Relaxed structures from a DFT study of Re on Si's site in SiGe (F-43m)

They can include metastable forms and reference structures, such as a clean host or a free molecule. Learned potentials proposed many of the starting structures, and made any amorphous part.

A periodic cell (Ge128ReSi127, charge +1, net moment 2 μB), relaxed in DD-r2SCAN (7.7% exact exchange):
256
Lattice="-11.077 11.077 11.077 11.077 -11.077 11.077 11.077 11.077 -11.077" pbc="T T T"
Si 9.691 9.695 -9.692
Ge 8.306 8.311 -8.308
Si 9.687 6.929 -6.919
Si 6.921 9.694 -6.923
Ge 8.306 5.539 -5.538
Ge 13.852 5.546 -5.53
Ge 5.539 8.307 -5.54
Ge 11.076 8.311 -5.537
Ge 8.308 11.076 -5.539
Si 4.151 4.154 -4.152
Si 6.922 6.924 -4.153
Si 12.456 6.927 -4.15
Si 9.691 9.694 -4.152
Si 6.926 12.467 -4.157
Si 9.687 4.158 -4.147
Si 15.23 4.153 -4.15
Ge 2.768 2.768 -2.769
Ge 8.306 2.769 -2.766
Ge 13.846 2.77 -2.765
Ge 5.539 5.537 -2.77
Ge 11.076 5.54 -2.766
Ge 2.775 8.3 -2.777
Ge 8.309 8.307 -2.77
Ge 5.546 11.071 -2.777
Si 4.153 1.386 -1.384
Si 9.691 1.385 -1.382
Si 15.231 1.384 -1.382
Si 1.383 4.152 -1.385
Si 6.921 4.154 -1.382
Si 12.46 4.155 -1.382
Si 17.998 4.152 -1.385
Si 4.152 6.919 -1.384
Si 9.691 6.925 -1.382
Si 15.228 6.922 -1.385
Si 6.926 9.693 -1.384
Si 4.169 12.48 -1.4
Si 1.403 15.247 -1.4
Ge 2.769 0.001 0
Ge 8.307 0 0.001
Ge 13.846 0 0.001
Ge 19.384 0.001 0.001
Ge -0.001 2.769 0
Ge 5.538 2.768 0.001
Ge 11.076 2.769 0.001
Ge 16.615 2.769 0.001
Ge 2.769 5.534 0
Ge 8.308 5.538 -0.001
Ge 13.845 5.539 0.001
Ge 5.546 8.3 -0.006
Ge 11.077 8.308 0.001
Ge 2.8 11.045 -0.031
Ge 8.312 11.076 0
Ge 5.551 13.847 -0.001
Ge 2.77 16.628 -0.001
Ge -0.001 19.389 0
Si 4.154 -1.382 1.384
Si 9.692 -1.385 1.384
Si 15.23 -1.385 1.386
Si 1.384 1.385 1.385
Si 6.923 1.385 1.385
Si 12.461 1.385 1.385
Si 18 1.385 1.385
Si -1.386 4.152 1.384
Si 4.154 4.152 1.385
Si 9.692 4.154 1.386
Si 15.23 4.154 1.384
Si 1.384 6.915 1.385
Si 6.926 6.92 1.39
Si 12.461 6.923 1.385
Si 4.169 9.677 1.404
Si 9.694 9.692 1.385
Re 1.384 12.462 1.385
Si 6.93 12.462 1.385
Si -1.401 15.247 1.404
Si 4.169 15.247 1.366
Si 1.384 18.008 1.385
Ge 2.769 -2.765 2.77
Ge 8.308 -2.768 2.77
Ge 13.845 -2.769 2.768
Ge -0.001 0 2.77
Ge 5.538 0.001 2.769
Ge 11.076 0 2.769
Ge 16.615 0 2.768
Ge -2.77 2.768 2.769
Ge 2.769 2.769 2.77
Ge 8.307 2.769 2.768
Ge 13.846 2.769 2.769
Ge -0.001 5.534 2.77
Ge 5.539 5.535 2.77
Ge 11.077 5.539 2.768
Ge 16.614 5.538 2.77
Ge -2.778 8.3 2.776
Ge 2.77 8.295 2.771
Ge 8.31 8.307 2.77
Ge -0.032 11.045 2.801
Ge 5.551 11.076 2.771
Ge 2.8 13.878 2.801
Ge -0.002 16.628 2.771
Si 4.152 -4.15 4.153
Si 15.228 -4.152 4.154
Si 1.383 -1.382 4.155
Si 6.921 -1.385 4.152
Si 12.46 -1.385 4.152
Si -1.385 1.386 4.154
Si 4.153 1.383 4.154
Si 9.691 1.384 4.152
Si 15.231 1.385 4.152
Si -4.153 4.154 4.152
Si 1.385 4.152 4.155
Si 6.924 4.152 4.154
Si 12.462 4.155 4.152
Si -1.384 6.919 4.153
Si 4.158 6.917 4.158
Si 9.694 6.922 4.154
Si 1.403 9.677 4.17
Si 6.929 9.688 4.158
Si 4.169 12.443 4.17
Si -1.401 12.48 4.17
Si 1.365 15.247 4.17
Ge 8.309 -5.537 5.54
Ge 13.847 -5.539 5.538
Ge 5.539 -2.768 5.54
Ge 11.076 -2.77 5.535
Ge 2.768 0.001 5.539
Ge 8.306 0 5.535
Ge 13.846 -0.001 5.534
Ge 0 2.768 5.539
Ge 5.537 2.77 5.538
Ge 11.076 2.77 5.534
Ge 16.616 2.769 5.535
Ge -2.771 5.537 5.54
Ge 2.769 5.535 5.54
Ge 8.306 5.54 5.537
Ge 13.846 5.54 5.535
Ge -5.541 8.307 5.54
Ge -0.007 8.3 5.547
Ge 5.539 8.307 5.539
Ge 11.076 8.309 5.538
Ge -2.778 11.071 5.547
Ge 8.31 11.077 5.54
Ge 5.546 13.853 5.547
Ge 2.77 11.076 5.551
Ge -0.002 13.847 5.551
Si 6.922 -4.155 6.922
Si 12.456 -4.157 6.92
Si 4.151 -1.385 6.922
Si 9.687 -1.389 6.917
Si 15.23 -1.384 6.919
Si 1.384 1.385 6.923
Si 6.919 1.379 6.92
Si 12.461 1.385 6.915
Si -1.383 4.154 6.922
Si 4.154 4.152 6.925
Si 9.693 4.153 6.919
Si 15.235 4.158 6.917
Si -4.154 6.924 6.922
Si 1.389 6.92 6.927
Si 6.923 6.922 6.924
Si 12.466 6.927 6.92
Si -6.923 9.695 6.922
Si -1.384 9.693 6.927
Si 4.158 9.688 6.93
Si 9.694 9.692 6.925
Si -4.158 12.467 6.927
Si 1.384 12.462 6.931
Si 6.926 12.456 6.927
Ge 8.308 -8.307 8.309
Ge 5.539 -5.537 8.309
Ge 11.076 -5.542 8.307
Ge 2.77 -2.768 8.309
Ge 8.306 -2.77 8.307
Ge 0 0 8.308
Ge 5.535 0 8.307
Ge 11.075 -0.001 8.295
Ge -2.767 2.769 8.307
Ge 2.768 2.769 8.308
Ge 8.299 2.776 8.3
Ge 13.847 2.77 8.295
Ge -5.538 5.539 8.307
Ge -0.001 5.537 8.309
Ge 5.536 5.54 8.307
Ge 11.07 5.546 8.3
Ge -8.308 8.311 8.307
Ge -2.771 8.307 8.309
Ge 2.769 8.307 8.311
Ge 8.306 8.309 8.307
Ge -5.54 11.076 8.309
Ge -0.001 11.076 8.312
Ge 5.539 11.077 8.311
Si 9.692 -9.694 9.693
Si 9.687 -4.16 9.688
Si 1.383 -1.385 9.693
Si 6.916 -1.389 9.688
Si 12.442 -1.4 9.677
Si -1.383 1.385 9.692
Si 4.151 1.384 9.692
Si 9.676 1.366 9.677
Si -4.148 4.158 9.688
Si 1.385 4.154 9.693
Si 6.919 4.153 9.693
Si -6.919 6.929 9.688
Si -1.383 6.925 9.692
Si 4.154 6.922 9.695
Si 9.693 6.927 9.693
Si -9.692 9.695 9.692
Si -4.153 9.694 9.692
Si 1.385 9.692 9.695
Si 6.924 9.692 9.695
Ge 11.045 2.801 11.046
Ge 8.306 -5.542 11.077
Ge 5.535 -2.77 11.077
Ge 11.075 -2.782 11.076
Ge 2.768 0 11.077
Ge 8.294 -0.001 11.076
Ge 0 2.769 11.077
Ge 5.533 2.77 11.077
Ge -2.767 5.54 11.077
Ge 2.768 5.538 11.078
Ge 8.299 5.546 11.071
Ge -5.538 8.311 11.077
Ge 0 8.308 11.078
Ge 5.537 8.309 11.076
Si 9.676 -1.4 12.443
Si 6.919 -4.157 12.457
Si 4.151 -1.385 12.461
Si 1.384 1.385 12.462
Si 6.915 1.385 12.462
Si -1.383 4.155 12.461
Si 4.151 4.155 12.462
Si -4.151 6.927 12.457
Si 1.384 6.923 12.462
Si 6.919 6.927 12.467
Ge 2.768 -2.769 13.846
Ge 0 0 13.847
Ge 5.533 -0.001 13.847
Ge -2.765 2.77 13.847
Ge 2.768 2.769 13.847
Ge 8.294 2.77 13.848
Ge 0 5.538 13.846
Ge 5.535 5.54 13.847
Ge -5.531 5.546 13.853
Si 4.154 -4.152 15.229
Si 1.385 -1.385 15.231
Si 6.919 -1.384 15.23
Si -1.383 1.384 15.232
Si 4.151 1.385 15.232
Si -4.151 4.153 15.23
Si 1.383 4.154 15.231
Si 6.916 4.158 15.235
Si -1.386 6.922 15.229
Ge 2.768 0 16.616
Ge 0 2.769 16.616
Ge 5.535 2.769 16.617
Si 1.384 1.385 18
Si -1.386 4.152 17.999
Ge 0 0.001 19.385

A periodic cell (Ge128ReSi127, net moment 1 μB), relaxed in DD-r2SCAN (7.7% exact exchange):
256
Lattice="-11.077 11.077 11.077 11.077 -11.077 11.077 11.077 11.077 -11.077" pbc="T T T"
Si 9.693 9.693 -9.693
Ge 8.309 8.308 -8.307
Si 9.693 6.922 -6.923
Si 15.229 6.922 -6.923
Si 6.925 9.692 -6.923
Ge 8.309 5.537 -5.537
Ge 13.845 5.538 -5.539
Ge 5.543 8.307 -5.537
Ge 11.077 8.307 -5.538
Ge 8.309 11.077 -5.539
Ge 5.551 13.854 -5.537
Si 4.155 4.152 -4.154
Si 9.693 4.153 -4.153
Si 15.229 4.153 -4.154
Si 6.925 6.923 -4.153
Si 12.462 6.923 -4.154
Si 9.693 9.692 -4.153
Si 6.928 12.462 -4.153
Si 4.155 15.23 -4.156
Si 4.167 9.692 -4.145
Ge 2.769 2.769 -2.77
Ge 8.307 2.769 -2.768
Ge 13.846 2.768 -2.769
Ge 5.538 5.539 -2.77
Ge 11.077 5.539 -2.769
Ge 16.612 5.537 -2.768
Ge 2.775 8.311 -2.766
Ge 8.309 8.307 -2.768
Ge 5.551 11.078 -2.762
Ge 2.77 13.848 -2.767
Si 4.152 1.384 -1.385
Si 9.69 1.383 -1.383
Si 15.232 1.385 -1.386
Si 1.386 4.153 -1.384
Si 6.922 4.154 -1.385
Si 12.463 4.155 -1.385
Si 4.155 6.923 -1.383
Si 9.693 6.922 -1.383
Si 1.384 9.692 -1.385
Si 6.93 9.69 -1.379
Si 4.155 12.46 -1.386
Si 1.382 15.232 -1.384
Si 4.152 17.999 -1.386
Ge 2.768 0 0
Ge 19.386 0.001 -0.001
Ge 0 2.769 0
Ge 5.535 2.771 -0.001
Ge 11.075 2.771 -0.002
Ge 16.615 2.769 0.001
Ge 2.769 5.539 0
Ge 8.307 5.538 0
Ge 13.846 5.539 0.001
Ge -0.001 8.309 -0.001
Ge 5.54 8.307 0.001
Ge 11.077 8.308 0.001
Ge 2.769 11.076 -0.001
Ge 8.311 11.077 0.004
Ge -0.001 13.845 0
Ge 5.538 13.846 -0.001
Ge 2.768 16.616 0
Ge 0 19.385 0
Si 4.152 -1.385 1.384
Si 1.385 1.385 1.385
Si 6.917 1.385 1.384
Si 12.478 1.393 1.377
Si 18.002 1.385 1.384
Si -1.384 4.155 1.384
Si 4.152 4.155 1.385
Si 9.69 4.153 1.387
Si 15.232 4.156 1.385
Si 1.383 6.924 1.384
Si 6.924 6.923 1.386
Si 12.46 6.922 1.386
Si -1.386 9.693 1.384
Si 4.154 9.692 1.384
Si 9.694 9.692 1.387
Si 1.385 12.461 1.384
Si 6.922 12.461 1.384
Si -1.384 15.23 1.385
Si 4.152 15.23 1.384
Si 1.383 18 1.385
Ge 2.768 -2.77 2.769
Ge 8.302 -2.77 2.769
Ge 0 0 2.769
Ge 5.536 0 2.77
Ge 11.07 0.016 2.753
Ge 16.62 0.001 2.769
Ge -2.768 2.77 2.768
Ge 2.768 2.77 2.77
Ge 8.294 2.777 2.769
Ge 13.852 2.772 2.773
Ge 0 5.54 2.769
Ge 5.534 5.542 2.769
Ge 11.076 5.538 2.77
Ge -2.769 8.309 2.769
Ge 2.768 8.309 2.769
Ge 8.308 8.308 2.77
Ge 13.845 8.307 2.77
Ge 0 11.076 2.769
Ge 5.537 11.076 2.769
Ge -2.766 13.843 2.769
Ge 2.768 13.845 2.769
Ge 8.305 13.845 2.769
Ge 0 16.615 2.77
Ge 5.536 16.614 2.768
Si 1.384 -1.385 4.154
Si 6.92 -1.385 4.154
Re 12.461 -1.385 4.154
Si -1.384 1.385 4.154
Si 4.152 1.385 4.154
Si 9.678 1.393 4.155
Si 15.244 1.393 4.153
Si -4.147 4.159 4.152
Si 1.384 4.155 4.154
Si 6.915 4.159 4.156
Si 12.461 4.153 4.154
Si -1.383 6.925 4.154
Si 4.151 6.925 4.155
Si 9.691 6.923 4.155
Si -4.154 9.692 4.154
Si 1.384 9.692 4.154
Si 6.923 9.692 4.154
Si -1.383 12.459 4.155
Si 4.151 12.459 4.154
Si -4.147 15.225 4.156
Si 1.384 15.23 4.154
Si 6.915 15.225 4.152
Ge 5.536 -2.769 5.538
Ge 2.768 0 5.539
Ge 8.302 0.001 5.54
Ge 0 2.77 5.538
Ge 5.536 2.77 5.54
Ge 11.07 2.772 5.535
Ge -2.766 5.542 5.539
Ge 2.768 5.54 5.539
Ge 8.305 5.54 5.539
Ge 13.846 5.538 5.538
Ge -5.54 8.308 5.538
Ge 0 8.309 5.54
Ge 5.537 8.309 5.539
Ge 11.077 8.307 5.538
Ge -2.769 11.076 5.539
Ge 2.768 11.076 5.54
Ge 8.308 11.077 5.538
Ge -5.537 13.845 5.539
Ge 0 13.845 5.539
Ge 5.534 13.843 5.539
Ge 11.07 -2.786 5.555
Ge 13.852 0.016 5.555
Si 9.69 -6.922 6.921
Si 6.917 -4.155 6.924
Si 12.478 -4.162 6.931
Si 4.152 -1.384 6.924
Si 9.678 -1.384 6.932
Si 1.383 1.385 6.923
Si 6.92 1.385 6.924
Si 12.444 1.393 6.931
Si -1.384 4.155 6.923
Si 4.152 4.155 6.924
Si 9.69 4.156 6.923
Si -4.155 6.923 6.922
Si 1.385 6.924 6.924
Si 6.922 6.924 6.924
Si 12.462 6.922 6.923
Si -1.386 9.692 6.924
Si 4.154 9.693 6.924
Si 9.694 9.693 6.921
Si -4.153 12.461 6.924
Si 1.383 12.461 6.924
Si 6.924 12.462 6.922
Ge 8.307 -8.307 8.308
Ge 11.075 -5.54 8.31
Ge 2.768 -2.769 8.308
Ge 8.294 -2.77 8.315
Ge 0 0 8.308
Ge 5.536 0.001 8.309
Ge 11.07 -0.003 8.311
Ge -2.767 2.771 8.309
Ge 2.768 2.769 8.308
Ge 8.307 2.769 8.307
Ge -5.539 5.538 8.308
Ge -0.001 5.539 8.308
Ge 5.538 5.539 8.309
Ge 11.076 5.539 8.307
Ge -8.309 8.308 8.307
Ge -2.772 8.307 8.307
Ge 2.769 8.309 8.309
Ge 8.311 8.307 8.305
Ge -5.543 11.077 8.305
Ge -0.001 11.076 8.309
Ge 5.54 11.077 8.307
Si 9.693 -9.692 9.691
Si 6.922 -6.923 9.693
Si 4.152 -4.154 9.693
Si 9.69 -4.152 9.691
Si 1.384 -1.385 9.693
Si 6.915 -1.382 9.698
Si -1.384 1.384 9.693
Si 4.152 1.385 9.694
Si 9.69 1.384 9.694
Si -4.154 4.154 9.693
Si 1.382 4.153 9.692
Si 6.923 4.154 9.692
Si -1.387 6.923 9.691
Si 4.155 6.925 9.694
Si 9.693 6.923 9.692
Si -9.693 9.692 9.692
Si -4.162 9.69 9.687
Si 1.384 9.692 9.694
Si 6.93 9.695 9.687
Ge 8.307 -5.538 11.076
Ge 5.534 -2.77 11.081
Ge 2.768 0 11.078
Ge 8.305 0 11.078
Ge -0.001 2.769 11.078
Ge 5.538 2.77 11.077
Ge -2.77 5.539 11.078
Ge 2.77 5.537 11.075
Ge 8.31 5.537 11.076
Ge -5.541 8.306 11.076
Ge -0.007 8.311 11.074
Ge 5.551 8.307 11.07
Ge -2.783 11.078 11.07
Ge 2.775 11.074 11.074
Si 6.924 -4.153 12.462
Si 4.151 -1.384 12.464
Si 1.385 1.385 12.463
Si 6.922 1.385 12.463
Si -1.387 4.152 12.462
Si 4.155 4.155 12.464
Si -4.157 6.923 12.461
Si 1.367 6.915 12.454
Si 6.928 6.922 12.461
Si -1.399 9.692 12.453
Si 4.167 9.693 12.453
Ge 5.54 -5.537 13.846
Ge 0 0.001 13.847
Ge 5.537 0 13.847
Ge 2.769 2.77 13.847
Ge -0.007 5.536 13.85
Ge 5.551 5.531 13.846
Ge 2.775 8.291 13.83
Si 4.154 -4.154 15.231
Si 1.384 -1.385 15.231
Si -1.386 1.385 15.231
Si 4.154 1.385 15.232
Si 1.384 4.155 15.231
Si -1.399 6.915 15.23
Si 4.167 6.915 15.232
Ge 2.768 0.001 16.615
Ge -0.001 2.77 16.615
Ge -2.783 5.531 16.617
Ge 2.775 5.536 16.612
Si 4.151 -1.385 17.998
Si 1.383 1.385 18
Ge 0 0 19.384

A periodic cell (Ge128ReSi127, charge -1), relaxed in DD-r2SCAN (7.7% exact exchange):
256
Lattice="-11.077 11.077 11.077 11.077 -11.077 11.077 11.077 11.077 -11.077" pbc="T T T"
Ge 11.075 11.076 -8.306
Si 9.689 6.924 -6.923
Si 9.689 12.461 -6.922
Ge 8.306 5.538 -5.537
Ge 13.847 5.539 -5.539
Ge 11.075 8.309 -5.54
Ge 8.303 11.076 -5.539
Ge 5.545 13.854 -5.542
Si 9.692 4.154 -4.154
Si 15.23 4.154 -4.153
Si 6.92 6.926 -4.156
Si 12.461 6.926 -4.157
Si 9.689 9.693 -4.154
Si 6.921 12.462 -4.153
Si 4.154 15.229 -4.153
Si 4.159 9.698 -4.148
Ge 2.77 2.77 -2.768
Ge 8.307 2.769 -2.768
Ge 13.847 2.77 -2.768
Ge 5.536 5.54 -2.771
Ge 11.077 5.543 -2.773
Ge 8.306 8.307 -2.768
Ge 5.545 11.073 -2.762
Ge 11.076 11.076 -2.77
Ge 2.765 13.854 -2.761
Ge 2.768 19.384 -2.77
Si 4.153 1.385 -1.385
Si 9.691 1.385 -1.382
Si 15.227 1.382 -1.382
Si 1.383 4.148 -1.378
Si 6.921 4.156 -1.386
Si 12.46 4.16 -1.39
Si 17.998 4.152 -1.383
Si 4.15 6.926 -1.387
Si 9.692 6.924 -1.385
Si 6.929 9.693 -1.378
Si 4.154 12.462 -1.386
Si 1.385 15.237 -1.378
Ge 2.77 -0.001 0.001
Ge 13.847 0.001 0.005
Ge 19.383 0.001 0
Ge 0 2.765 0.004
Ge 5.538 2.769 0.001
Ge 11.08 2.777 -0.007
Ge 16.613 2.768 0.002
Ge 2.77 5.538 0
Ge 8.307 5.538 0.001
Ge 13.847 5.538 0
Ge 5.538 8.307 0
Ge 11.077 8.307 0.001
Ge 2.768 11.076 -0.004
Ge 8.311 11.076 0.004
Ge 5.538 13.846 0
Ge 2.768 16.62 0.004
Ge -0.001 19.386 0.001
Si 4.156 -1.384 1.385
Si 9.686 -1.379 1.379
Si 20.766 -1.385 1.385
Si 1.384 1.382 1.388
Si 6.924 1.385 1.384
Si 12.455 1.39 1.379
Si 17.997 1.382 1.388
Si -1.385 4.154 1.385
Si 4.153 4.154 1.385
Si 9.691 4.152 1.384
Si 15.227 4.151 1.388
Si 1.384 6.924 1.382
Si 6.922 6.924 1.385
Si 12.461 6.921 1.385
Si 4.153 9.693 1.382
Si 9.695 9.692 1.388
Si 1.385 12.461 1.382
Si 6.923 12.462 1.385
Si -1.385 15.231 1.385
Si 4.153 15.231 1.385
Si 1.384 18.003 1.388
Ge 2.77 -2.768 2.771
Ge 13.842 -2.765 2.773
Ge 19.38 -2.768 2.77
Ge 5.542 -0.001 2.77
Ge 11.08 -0.004 2.773
Ge 16.61 0.001 2.768
Ge 2.77 2.768 2.77
Ge 8.3 2.777 2.774
Ge 13.847 2.765 2.768
Ge 0 5.539 2.769
Ge 5.534 5.543 2.77
Ge 11.077 5.534 2.771
Ge -2.769 8.309 2.769
Ge 2.767 8.309 2.768
Ge 8.308 8.307 2.77
Ge 13.844 8.306 2.771
Ge 0.001 11.076 2.768
Ge 5.537 11.076 2.769
Ge -2.766 13.842 2.77
Ge 2.768 13.846 2.769
Ge -0.001 16.616 2.77
Si 9.686 1.39 4.149
Si 4.156 -4.153 4.155
Si 9.686 -4.159 4.16
Si 1.384 -1.385 4.154
Si 6.93 -1.385 4.154
Re 12.461 -1.384 4.154
Si 17.992 -1.385 4.154
Si 4.156 1.384 4.154
Si 15.236 1.39 4.16
Si 12.461 4.147 4.154
Si -4.148 4.16 4.155
Si 1.384 4.154 4.154
Si 6.917 4.16 4.153
Si -1.382 6.926 4.154
Si 4.15 6.926 4.154
Si 9.692 6.921 4.154
Si 15.23 6.921 4.155
Si -4.154 9.692 4.154
Si 1.384 9.692 4.154
Si 6.923 9.693 4.154
Si -1.382 12.459 4.154
Si 4.15 12.459 4.154
Si -4.148 15.225 4.153
Si 1.384 15.231 4.154
Si 6.917 15.225 4.155
Ge 13.847 -5.534 5.54
Ge 5.542 -2.768 5.538
Ge 11.08 -2.765 5.535
Ge 16.61 -2.77 5.54
Ge 2.77 -0.001 5.537
Ge 8.312 0.001 5.54
Ge 13.842 -0.004 5.535
Ge -0.001 2.768 5.538
Ge 5.539 2.77 5.54
Ge 11.075 2.765 5.54
Ge -2.766 5.543 5.538
Ge 2.768 5.539 5.54
Ge 8.307 5.538 5.54
Ge 13.845 5.534 5.538
Ge -5.54 8.307 5.538
Ge 0.001 8.309 5.54
Ge 5.537 8.309 5.54
Ge 11.078 8.306 5.537
Ge -2.769 11.076 5.54
Ge 2.767 11.076 5.54
Ge 8.308 11.078 5.538
Ge -5.539 13.847 5.54
Ge 0 13.846 5.54
Ge 5.534 13.842 5.538
Si 9.691 -6.921 6.924
Si 15.227 -6.921 6.921
Si 6.924 -4.155 6.924
Si 12.455 -4.159 6.929
Si 4.156 -1.385 6.923
Si 9.686 -1.39 6.929
Si 1.384 1.382 6.92
Si 6.925 1.382 6.921
Si 12.467 1.39 6.929
Si -1.385 4.154 6.924
Si 4.153 4.154 6.923
Si 9.695 4.151 6.921
Si -4.154 6.924 6.924
Si 1.384 6.924 6.926
Si 6.923 6.923 6.923
Si 12.462 6.921 6.923
Si -1.385 9.693 6.926
Si 4.153 9.692 6.926
Si 9.695 9.693 6.92
Si -4.155 12.462 6.923
Si 1.384 12.461 6.926
Si 6.922 12.461 6.924
Ge 8.307 -8.307 8.308
Ge 5.538 -5.538 8.308
Ge 11.08 -5.546 8.316
Ge 2.77 -2.768 8.307
Ge 8.3 -2.765 8.316
Ge 13.847 -2.77 8.303
Ge 5.539 0.001 8.309
Ge 11.075 0.001 8.303
Ge -2.77 2.769 8.308
Ge 2.768 2.765 8.304
Ge 8.309 2.768 8.306
Ge -5.539 5.538 8.308
Ge -0.002 5.538 8.309
Ge 5.538 5.539 8.309
Ge 11.075 5.538 8.309
Ge -2.77 8.307 8.309
Ge 2.768 8.309 8.312
Ge 8.311 8.309 8.304
Ge -5.543 11.076 8.304
Ge 0 11.076 8.312
Ge 5.538 11.078 8.309
Si 9.692 -9.693 9.693
Si 4.153 -4.154 9.693
Si 9.691 -4.155 9.691
Si 1.384 -1.385 9.693
Si 6.917 -1.385 9.699
Si 12.461 -1.385 9.686
Si -1.385 1.385 9.693
Si 4.153 1.384 9.692
Si 9.695 1.382 9.69
Si 1.385 4.148 9.687
Si -4.153 4.156 9.694
Si 6.924 4.152 9.691
Si -6.924 6.924 9.693
Si -1.382 6.926 9.695
Si 4.154 6.922 9.695
Si 9.692 6.923 9.692
Si -9.693 9.692 9.693
Si -4.16 9.693 9.687
Si 1.384 9.692 9.7
Si 6.929 9.692 9.687
Ge 8.307 -5.538 11.077
Ge 5.534 -2.768 11.082
Ge 11.077 -2.768 11.073
Ge 2.768 0.001 11.078
Ge 8.307 0.001 11.077
Ge -0.002 2.77 11.077
Ge 5.538 2.77 11.078
Ge 11.075 2.77 11.077
Ge -2.768 5.54 11.079
Ge 2.765 5.531 11.07
Ge 8.307 5.539 11.078
Ge -5.538 8.307 11.077
Ge -0.002 8.307 11.082
Ge 5.545 8.312 11.07
Ge -2.777 11.073 11.07
Si 6.922 -4.154 12.463
Si 4.15 -1.384 12.465
Si 9.692 -1.385 12.459
Si 1.384 1.387 12.462
Si 6.923 1.384 12.462
Si -1.382 4.156 12.465
Si 4.154 4.156 12.461
Si -4.152 6.926 12.465
Si 1.39 6.918 12.457
Si 6.921 6.922 12.461
Si 4.159 9.687 12.456
Ge 8.306 -8.307 13.845
Ge 5.539 -5.539 13.845
Ge 0.001 0.002 13.848
Ge 5.537 0.001 13.847
Ge -2.77 2.77 13.845
Ge 2.768 2.773 13.848
Ge -5.538 5.538 13.845
Ge -0.002 5.543 13.845
Ge -2.765 8.307 13.845
Ge 5.545 5.531 13.851
Si 1.384 -1.385 15.231
Si -1.385 1.387 15.232
Si 4.153 1.387 15.231
Si 1.384 4.161 15.231
Si 4.159 6.918 15.226
Ge 2.767 0.002 16.614
Ge 0 2.773 16.615
Ge -2.777 5.531 16.612
Si 4.15 -1.385 17.997
Si 1.384 1.387 18
Ge 0 0.001 19.384
